DFT results

Q: What does r²SCAN+rVV10 give for a surface N atom (bonded to Si, and to W of the adsorbate; accepting an H bond from N; level with the adsorbate-free surface's top heavy atom) beside the adsorbed product of the step N-H* + WCl5 → N-WCl4* + HCl on (0001)-oriented β-Si3N4 with surface concentrations of 6.0 × 10¹⁴ NH2/cm² and 6.0 × 10¹⁴ NH/cm² (at a coverage of 0.67/nm²) (remark: the product may have lower forms)?
A: The bond length N-Si is 1.74 Å, the bond length N-W (to the adsorbate) is 1.74 Å and the hydrogen-bond length from H to its acceptor (accepted from N) is 1.89 Å.